formula	case	functional	remark	product-state energy with the free molecule plus empty glass as the zero of energy (negative = more stable) [eV]
GeSe in the amorphous state	reaction Ge-Se + NH3 → Ge-NH2 + H-Se of one molecule with one Ge-Se bond, one typical site, bond length 2.4 Å, attacked Ge bound to 2 Se and 2 Ge, leaving Se bound to 2 Ge with a bond angle of 94°	r2SCAN on r2SCAN+rVV10 geometries	the same calculation in r2SCAN+rVV10 missed its lab check on reaction energies; a learned potential made the glass; other bonds change too	1.51